Compound	Symmetry	Theory	Result
RhPtSb4	P21/c	r2SCAN	states at the Fermi level 0.53 per eV per atom
HgIn4I2Br2	C2/m	r2SCAN+rVV10	formation energy -0.53 eV per atom
Ni(NO₃)₂·6H₂O	P1̄	r2SCAN+U+rVV10	distance to the next valence band of its spin 0.01 eV
NiErGe₂	Immm	r2SCAN	colour CIELAB (L*) 76; colour CIELAB (a*) -2; colour CIELAB (b*) 3; colour CIELAB (C*) 4
GaPdIrZr	I4̄m2	r2SCAN	mean Bader basin volume (Zr) 12.2 Å³; mean Bader basin volume (Ir) 21.2 Å³; mean Bader basin volume (Pd) 17.1 Å³; mean Bader basin volume (Ga) 13.4 Å³
La4Pd12Zn	Im-3m	r2SCAN	mean Bader basin volume (La) 19.1 Å³; mean Bader basin volume (Pd) 19.0 Å³; mean Bader basin volume (Zn) 12.4 Å³
Pd₅Ni	Cmmm	r2SCAN + spin-orbit coupling	orbital moments (spins along a, Ni) 0.093 μB; orbital moments (spins along c, Ni) 0.093 μB
Ag(XeF2)2(PF6)	I4/mcm	r2SCAN+rVV10	energy above hull 0.0 meV/atom; cohesive energy 2.85 eV/atom; density 4.60 g/cm³; formation energy with spin-orbit coupling -1.745 eV/atom